DFT results

wurtzite AlN (P63mc), Be on Al's site next to Zr on Al's site, charge +1, spin 1/2, about C1 symmetry, nucleus: Al with 4 N at 1.87 to 1.90 Å, 1.89 Å from the atom with the most spin, the lower in isotropic coupling's size of 2 such by r2SCAN on HSE06 geometries → aluminum-27 nuclear quadrupole coupling eQV_zz/h 4.89 MHz, ∫(ρ↑ − ρ↓) dV over the atom's Voronoi cell -0.003 electrons
4H-SiC, Cl–Be defect pair (Cl_C–Be_Si), in its lowest form at each charge by r2SCAN meta-GGA (remark: not checked against measurements) → relaxation volume (charge state -1, electron reservoir at the VBM) 9.3 Å3, V_rel (q = -1, E_F = CBM) 9.0 Å3, dE_f/dε_∥ ((001) biaxial strain, tension positive, charge state -1, E_F = E_VBM) -229 meV/%, rate of change of the formation energy with uniaxial-stress tensile strain along [100], q = -1, Fermi energy at the valence band edge, lowest value over orientations -112 meV/%, max ∂E_form/∂ε for [100] uniaxial stress, tension positive, maximum taken over orientations, charge state q = -1, ε_F = VBM -62 meV/%
one Hf atom adsorbed on the (0001) face of Ru whose fcc hollows are saturated with H by rev-vdW-DF2 (remark: the same calculation in r2SCAN+rVV10 missed its lab check on metal adatoms; the adatom is metastable, as it's lower once it enters or rearranges the surface) → adsorption energy relative to the free atom (negative = bound) -5.676 eV
single As vacancy near where Al₂O₃ meets the Ga-terminated (001) face of GaAs, 1.7 Å into the GaAs from interface 1, the upper cation-terminated (001) face of GaAs against Al2O3, at a site bonded to 4 Ga by HISS (remark: one site in one model; one charge is only metastable; the defect moves or rebonds away from this site; includes a wider rearrangement of the stack; a lower state of another sort isn't counted; not converged with the cell's size; the same calculation in HSE06 missed its lab check) → Fermi level position above the GaAs VBM where the stable charge state changes between +2 and +1 -0.05 eV
surface-hydroxylated m-ZrO₂(1̄11) (4.5 OH_br/nm²), surface Zr atom (bonded to 6 O, and to N of the adsorbate; 1.1 Å below the adsorbate-free surface's top heavy atom) beside intact adsorbed Zr(NMe2)4, coverage 0.75 per nm² by HSE06 ΔSCF on r2SCAN+rVV10 geometries (remark: its lab check passed, but had no case like this; its calibration, in a metal, may not carry over; a bond of the surface opens; less sure for a transition metal in a compound) → binding energy E_b of the zirconium 3d5/2 level with respect to the vacuum level of the surface without adsorbates (calibrated to one measured line) 186.40 eV
initially bare Ge(100), with buckled dimers (p(2×2)), then modified (added F: 6.3 per nm²), recoil ejection of F from the surface, kick along the outward normal to the F atom, which has 1 F-Ge bond to the surface and is outermost, 1.28 nm² cell at 0 K by r2SCAN meta-GGA (remark: this method missed its lab check on differences between elements' cohesive energies) → frozen-geometry removal energy E_rem of neutral F 4.65 eV
a free-standing (001) film of 6 cation layers cut from monoclinic (P21/c) ZrO2, 2×1 cell, bare, doped with 2 Y for Zr and 1 O vacancy per 54 Å² cell, dopants in the second cation layer by LDA on r2SCAN+rVV10 geometries (remark: not checked against measurements; includes a lasting rearrangement of the host) → dopant solution energy (bixbyite Y₂O₃ consumed, monoclinic ZrO₂ formed) -0.101 eV per Y, dopant-induced shift in the vacuum-level step ΔE_vac (dopant side minus far side) -0.51 eV
TaN/Al₀.₈₆Sc₀.₁₄N/TaN stack in short circuit ((0001)-oriented wurtzite film, Ta-terminated (111) electrodes), 8 cation planes thick, ordered alloy with zigzag chains of the rarer cation, rock-salt TaN strained to fit the film, abrupt single-domain model by PBEsol on r2SCAN+rVV10 geometries (remark: not checked against measurements; an electrode reconstructed) → out-of-plane E-field in the film (negative if depolarizing) 1.0 MV/cm